crystal, symmetry, system, method, remark, emission width at 300 K (electron capture at charge -1) [eV]
MgCdTe2, Pmc21, Mg vacancy, r2SCAN+rVV10 with HSE06 band edges, further charges may be stable, 0.32